Calculated properties

Formula & Case & Functional & Remark & Result \\
\hline
a-HfO2 with a surface OH coverage of 6.7 per nm² & reaction HfCl4 → HfCl3* + Cl* at a full inhibitor layer of 1,3-dimethylimidazol-2-ylidene (bound by IMe + H* → C5H9N2*; 0.8 per nm²), 1.19 nm² of surface per supercell & rev-vdW-DF2//r²SCAN+rVV10 & not checked against measurements; in the adsorbed product the ligand only bridges to the surface; one patch of a glass that a learned potential made & final-state energy with products adsorbed, relative to reactants at infinite separation -2.52 eV \\
wurtzite CoO(0001) with 5.7 bridging OH per nm² (a model of cobalt's native oxide), carrying the product of O-H* + Mo(NMe2)4 → O-Mo(NMe2)3* + HNMe2 & reaction Mo(NMe2)3* + H2 → MoH(NMe2)2* + HNMe2, 1.40 nm² cell & rev-vdW-DF2//r²SCAN+rVV10 & not checked against measurements; its electronic state is in doubt; the precursor's own reaction is doubtful; the reference surface relaxed to a lower form; this method nearly closes the oxide's gap & reaction energy between isolated reactants and isolated products 0.40 eV \\
disordered RuO2/Ru(0001) with 3.8 OH nm⁻², a stand-in for ruthenium's native oxide & reaction Ru(acac)3 → C15H20O6Ru* + H* (by C-H scission; Ru(acac)3 = tris(acetylacetonato)ruthenium), 1.57 nm² of surface per supercell & r²SCAN+rVV10 & not checked against measurements; a product has no bond to the surface, and might desorb; one patch of a glass that a learned potential made & reaction energy before product desorption, relative to the separated reactants, with the surface annealed -1.19 eV \\
bare (110) face of tungsten & reaction MoO2Cl2 → MoO2Cl* + Cl* at a full inhibitor layer of butanethiol (bound by BuSH → C4H9S* + ½ H2; 6.1 per nm²), 1.48 nm² of surface per supercell & rev-vdW-DF2//r²SCAN+rVV10 & not checked against measurements; the inhibitors move aside, over an unknown barrier & final-state energy with products adsorbed, relative to reactants at infinite separation -0.53 eV \\
bare (110) face of molybdenum & reaction MoO2Cl2 → MoO2Cl2* (between the inhibitors) at a full inhibitor layer of CF3C2H4SH (bound by CF3C2H4SH → C3H4SF3* + ½ H2; 5.9 per nm²), 1.54 nm² of surface per supercell & rev-vdW-DF2//r²SCAN+rVV10 & not checked against measurements; other bonds change too; the inhibitors move aside, over an unknown barrier & final-state energy with products adsorbed, relative to reactants at infinite separation -1.88 eV \\
bare TiN(100) & reaction [C4H9S]* + InMe3 → Me* + [C4H9S]InMe2 (InMe3 = trimethylindium) at a full inhibitor layer of butanethiol (bound by BuSH → C4H9S* + ½ H2; 5.6 per nm²), 1.78 nm² cell & r²SCAN+rVV10 & not checked against measurements; in the adsorbed product the ligand only bridges to the surface; other bonds change too; the reference layer relaxed to a lower form & final-state energy with products adsorbed, relative to reactants at infinite separation 1.11 eV \\
methylated amorphous SiO2 (a model of SiOCH), with 2.8 Si-CH3 and 1.4 OH per nm², carrying the product of O-H* + Mo(cht)(CO)3 → O-Mo(CO)3(cht·H)* & reaction Mo(CO)3(cht·H)* + H2 → MoH(CO)3* + cht·H2, 1.45 nm² cell & optB88-vdW//r²SCAN+rVV10 & not checked against measurements; one patch of a glass that a learned potential made; the precursor's own reaction is doubtful; the slab may have a lower form & final-state energy with products adsorbed, relative to reactants at infinite separation -0.22 eV; reaction energy between isolated reactants and isolated products 0.92 eV; reaction energy from the separated reactants to the separated products, with the surface annealed 0.72 eV; desorption energy E_des of the gas-phase product 1.15 eV \\
Si0.5Ge0.5(100)-(2×1) with the dangling bond of each dimer atom saturated by one H & reaction Ge-H* + Si3H8 → Ge-SiH(SiH3)2* + H2, 1.22 nm² of surface per supercell & ωB97M-V//r²SCAN+rVV10 & not checked against measurements; one random arrangement of the alloy & final-state energy with products adsorbed, relative to reactants at infinite separation -0.72 eV; reaction energy between isolated reactants and isolated products -0.62 eV; desorption energy E_des of the gas-phase product 0.10 eV \\
amorphous Ta2O5 at an OH density of 4.7 per nm² on which Ru(cymene)(chd) has bound as O-Ru(cymene)(chd·H)* by taking H from a surface O-H* & reaction Ru(cymene)(chd·H)* + H2 → Ru(chd·H)(H2)* + cymene (with the co-reactant's H-H bond parted), 1.27 nm² of surface per supercell & r²SCAN+rVV10 & not checked against measurements; one patch of a glass that a learned potential made; the slab has a lower form & final-state energy with products adsorbed, relative to reactants at infinite separation 0.02 eV; reaction energy between isolated reactants and isolated products 1.08 eV; desorption energy E_des of the gas-phase product 1.06 eV \\
amorphous MoO3 surface bearing 4.1 OH groups per square nanometer, a model of the native oxide on Mo metal & reaction O-H* + Ru(EtCp)2 → O-Ru(EtCp)* + EtCpH (Ru(EtCp)2 = bis(ethylcyclopentadienyl)ruthenium) at a full inhibitor layer of pyridine (bound by pyridine → C5H4N* + H*; 2.0 per nm²), less one molecule per cell,, 1.46 nm² of surface per supercell & rev-vdW-DF2//r²SCAN+rVV10 & not checked against measurements; a structure isn't fully relaxed; one patch of a glass that a learned potential made & final-state energy with products adsorbed, relative to reactants at infinite separation 0.10 eV \\
hydroxylated rutile SnO2(110), with 4.7 terminal OH and 4.7 bridging OH per nm² & reaction O-[C3H9Si]* + Ru(EtCp)2 → O-Ru(EtCp)* + [C3H9Si]EtCp (Ru(EtCp)2 = bis(ethylcyclopentadienyl)ruthenium) at a full inhibitor layer of (dimethylamino)trimethylsilane (bound by SiMe3(NMe2) + H* → SiC3H9* + C2H7N; 2.3 per nm²), less one molecule per cell,, 1.29 nm² cell & optB88-vdW//r²SCAN+rVV10 & not checked against measurements; a product has no bond to the surface, and might desorb; may be too low, as electrons probably enter the slab's coarsely sampled conduction band; other bonds change too; sensitive to the slab's thickness & reaction energy between isolated reactants and isolated products 3.80 eV \\
bare (0001) face of ruthenium & reaction Rh(acac)3 → C15H20O6Rh* + H* (by C-H scission; Rh(acac)3 = tris(acetylacetonato)rhodium), 1.57 nm² of surface per supercell & r²SCAN+rVV10 & not checked against measurements & reaction energy before product desorption, relative to the separated reactants, with the surface annealed -4.27 eV \\
bare NiAl(110) & reaction MoO2Cl2 → MoOCl2* + O* at a full inhibitor layer of butanethiol (bound by BuSH → C4H9S* + ½ H2; 6.5 per nm²), 0.92 nm² cell & optB88-vdW//r²SCAN+rVV10 & not checked against measurements; includes a rearrangement of the surface; the inhibitors move aside, over an unknown barrier & final-state energy with products adsorbed, relative to reactants at infinite separation -0.35 eV \\
a-Si3N4 with 4.3 NH2/nm² and 4.3 NH/nm² & reaction N-H* + MoCp2H2 → N-MoH(C5H5)2* + H2 (MoCp2H2 = bis(cyclopentadienyl)dihydridomolybdenum) at a full inhibitor layer of acetic acid (bound by AcOH + NH2* → C2H3O2* + NH3; 4.3 per nm²), less one molecule per cell,, 1.16 nm² of surface per supercell & optB88-vdW//r²SCAN+rVV10 & not checked against measurements; its edge-sharing tetrahedra may be unusually reactive; one patch of a glass that a learned potential made; the slab has a lower form & final-state energy with products adsorbed, relative to reactants at infinite separation 0.51 eV; reaction energy between isolated reactants and isolated products 0.63 eV \\
hydroxylated monoclinic ZrO2(-111), with 4.5 bridging OH per nm², carrying the product of O-H* + MoO2Br2 → O-MoO2Br* + HBr & reaction MoO2Br* + H2 → (MoO2Br·H2)* (with its H-H bond parted), 1.33 nm² cell & ωB97M-V//r²SCAN+rVV10 & not checked against measurements; a structure isn't fully relaxed & final-state energy with products adsorbed, relative to reactants at infinite separation -0.96 eV \\
2×1 reconstruction of Si(100) with one NH2 and one H coadsorbed on each dimer and NH2 at the same end of every dimer in a row & reaction N-H* + MoO2Cl2 → N-MoO2Cl* + HCl at a full inhibitor layer of butanethiol (bound by BuSH + NH2* → C4H9S* + NH3; 3.4 per nm²), less one molecule per cell,, 1.18 nm² of surface per supercell & HSE06-D3(BJ)//r²SCAN+rVV10 & not checked against measurements & final-state energy with products adsorbed, relative to reactants at infinite separation -0.20 eV; reaction energy between isolated reactants and isolated products 0.06 eV \\
clean (010) surface of orthorhombic NiSi (Pnma, b < a and b < c) & reaction MoO2Cl2 → MoOCl2* + O*, 1.13 nm² of surface per supercell & r²SCAN+rVV10 & not checked against measurements; other bonds change too; the slab has a lower form & final-state energy with products adsorbed, relative to reactants at infinite separation -2.79 eV \\
Ge(100)-(2×1), with one H on each dimer atom & reaction Si2H6 → SiH3* + SiH3*, 1.28 nm² cell & r²SCAN+rVV10 & not checked against measurements & reaction energy before product desorption, relative to the separated reactants, with the surface annealed 1.00 eV \\
bare (111) face of copper & reaction Hf(OiPr)4 → C12H27HfO4* + H* (by C-H scission; Hf(OiPr)4 = tetraisopropoxohafnium) at a full inhibitor layer of acetic acid (bound by AcOH → C2H3O2* + ½ H2; 6.7 per nm²), 1.48 nm² of surface per supercell & rev-vdW-DF2//r²SCAN+rVV10 & not checked against measurements; a product has no bond to the surface, and might desorb; the inhibitors move aside, over an unknown barrier & final-state energy with products adsorbed, relative to reactants at infinite separation 1.43 eV \\
a-WO3 with 4.1 OH/nm² (W native oxide model) & reaction O-H* + Hf(NMe2)4 → O-Hf(NMe2)3* + HNMe2 (Hf(NMe2)4 = tetrakis(dimethylamido)hafnium) at a full inhibitor layer of 3-hexyne (bound by hexyne + H* → C6H11*; 2.7 per nm²), less one molecule per cell,, 1.46 nm² of surface per supercell & optB88-vdW//r²SCAN+rVV10 & not checked against measurements; one patch of a glass that a learned potential made; other bonds change too & final-state energy with products adsorbed, relative to reactants at infinite separation -1.68 eV; reaction energy between isolated reactants and isolated products -0.77 eV \\